{"formula": "ordered Ta0.5Nb0.5Co3", "sg": "Fm-3m", "xc": "vdW-DF-cx", "formation energy per atom [eV per atom]": -0.25}